Computed values

At the HSE06 level, a Ga vacancy near the interface of Al2O3 on As-terminated In0.5Ga0.5As(001) (2.4 Å into the In0.5Ga0.5As from interface 1, the upper As-terminated (001) face of In0.5Ga0.5As against Al2O3, at a site bonded to 4 As) (remark: one site in one model; one charge is only metastable; includes a wider rearrangement of the stack; not converged with the cell's size; a lower state of another sort isn't counted; this method missed its lab check; includes rebonding) shows a position of the vertical 0 → -1 level above the top of the valence band of In0.5Ga0.5As of 0.51 eV, an E_relax after vertical transition (0 → -1) of 1.17 eV and a configuration coordinate displacement ΔQ for the 0/-1 transition of 32.5 amu^½ Å.
According to HSE06, V_Ga close to the coherent In0.5Ga0.5As/InP(001) heterointerface, In0.5Ga0.5As strained to InP (2.3 Å from the interface 1 plane, in In0.5Ga0.5As, coordinated to 4 As) (remark: one site in one model; one charge is only metastable; the defect moves or rebonds away from this site; not converged with the cell's size; this method missed its lab check; includes rebonding) has a position of the vertical 0 → -1 level above the top of the valence band of In0.5Ga0.5As of 0.99 eV, an E_relax after vertical transition (0 → -1) of 0.26 eV, a position of the vertical -1 → 0 level above the top of the valence band of In0.5Ga0.5As of 0.20 eV, an E_relax after vertical transition (-1 → 0) of 0.53 eV and a configuration coordinate displacement ΔQ for the 0/-1 transition of 10.3 amu^½ Å.